First-principles data

transition-state theory on rev-vdW-DF2//r2SCAN+rVV10 run on amorphous SiO2 surface with an OH density of 4.1 nm⁻², reaction O-H* + BCl3 → O-BCl2* + HCl, A = 1.45 nm², P = 10 Pa (remark: this method missed its lab check on sticking probabilities; one patch of a glass that a learned potential made; the slab has a lower form) finished: log10 of the net rate per site in s⁻¹ at 150 °C, for this reaction in the absence of competing ones = 4.2, log10 of the net rate per site in s⁻¹ at 250 °C, for this reaction in the absence of competing ones = 3.7, log10 of the net rate per site in s⁻¹ at 350 °C, for this reaction in the absence of competing ones = 3.2, log10 of the net rate per site in s⁻¹ at 450 °C, for this reaction in the absence of competing ones = 2.7